Calculated properties

Within RPBE on rescaled r²SCAN geometries, cleavage through a sheet of interstitial H in the (100) plane of Ir [Fm-3m, no. 225] (13.54 H atoms/nm² (1 per primitive in-plane cell), charge-neutral supercell, cleaved between atomic layers 1.92 Å apart) (remark: not checked against measurements) is found to have a rigid ΔW_sep per H atom (doped minus pure crystal) of -1.80 eV, a critical stress σc for rigid cleavage, estimated at the r²SCAN peak-stress opening of 18.9 GPa and a relative change in maximum cleavage stress with respect to the pristine crystal, estimated at the separation where the r²SCAN traction peaks of -55.2 %.
An O atom (neighbours In at 2.06 Å (which has 6 O), In at 2.13 Å (5 O), Zn at 2.14 Å (5 O), In at 2.37 Å (4 O); 3.51 Å from the defect) at an O vacancy holding one H (charge -1; as H on metal; the missing O was bonded to 2 In, 1 Ga and 1 Zn; nearest metals Ga at 1.6 Å, In at 2.1 Å, In at 2.2 Å, Zn at 2.9 Å and Zn at 3.0 Å) in amorphous 3:2:1 indium-gallium-zinc oxide was studied in LAK on r²SCAN geometries (remark: such values missed their lab check; a learned potential made the glass; it may ionize in a larger cell; metals trap two of the electrons, and in HSE06 such forms are almost never as stable as charge +1), where its ¹⁷O quadrupole coupling constant (C_Q) equals -2.77 MHz and its ηQ equals 0.31.
Te at a substitutional site paired with Au at a substitutional site in Si (most stable configuration of each charge state) was studied in DD-r²SCAN, where its Ω_rel at q = 0 equals 16.2 Å3, its (dE_f/dε_∥)_min over orientations, (001) biaxial strain, tension positive, q = 0 equals -168 meV/%, its upper bound over defect orientations of the formation energy change per unit tensile biaxial strain in the (001) plane, defect charge 0 equals -106 meV/%, its rate of change of the formation energy with uniaxial-stress tensile strain along [110], q = 0, lowest value over orientations equals -104 meV/% and its rate of change of the formation energy with uniaxial-stress tensile strain along [110], q = 0, highest value over orientations equals -24 meV/%.
An O atom (bonded to 3 In; 3.71 Å from the defect) at interstitial H (charge +1; as a hydroxyl; nearest metals Zn at 2.4 Å, Ga at 2.5 Å, In at 2.6 Å, In at 2.8 Å and In at 2.9 Å) in amorphous 4:1:1 indium-gallium-zinc oxide was studied in r2SCAN (remark: not checked against measurements; a learned potential made the glass; without the cell's charged background, about 0.2 eV higher per unit of positive charge; with the core hole its sign may differ), where its O 1s binding energy shift in the initial-state approximation, relative to the O mean in the pristine film equals 0.09 eV and its change in the atom's initial-state O 1s binding energy on introducing the defect equals -0.08 eV.
F at the Σ3 (111)[1-10] symmetric tilt grain boundary in fcc Al (one solute atom per 0.83 nm²) was studied in RPBE (remark: the same calculation in r2SCAN missed its lab check), where its segregation energy from its most stable form, off the lattice sites beside an empty Al site, in bulk Al (negative if bound) (most stable site) equals -0.04 eV.
Within ωB97X-D3(BJ), an intermediate of the gas-phase ligand exchange PtH(CH3)(cod) + SiH4 → PtH2(cod) + SiH3CH3 (singlet, whose only reacting bonds are the old Pt-C and the new Pt-H; cod: 1,5-cyclooctadiene) is found to have a relative entropy at 298 K and 1 bar (vs. separated reactants) of -148.2 J/(mol K), a r(Pt–Si) for the extra bond linking the two reactants of 2.30 Å, an order of the additional platinum-silicon bond between the two reacting species from Mayer analysis of 0.91 and a Σq_Hirshfeld (atoms of reactant 1) of 0.19 e.
Vacancy-assisted Fe migration in RuSi [Pm-3m, no. 221] (replacing ruthenium, with a ruthenium-site vacancy as its partner) was studied in RPBE on r²SCAN geometries (remark: not checked against measurements), where its solute–vacancy binding energy (positive = attractive) equals 0.10 eV.
An In atom (bonded to 6 O; 3.21 Å from the defect) at an O vacancy holding two H (charge 0; as two H on metals; the missing O was bonded to 3 In; nearest metals In at 2.2 Å, In at 2.3 Å, In at 2.4 Å, In at 3.2 Å and In at 3.2 Å) in amorphous form of In2O3 was studied in HSE06 on r²SCAN geometries (remark: such values missed their lab check, which had only other elements; a learned potential made the glass), where its ¹¹⁵In quadrupole coupling C_Q (eQV_zz/h) equals 123 MHz.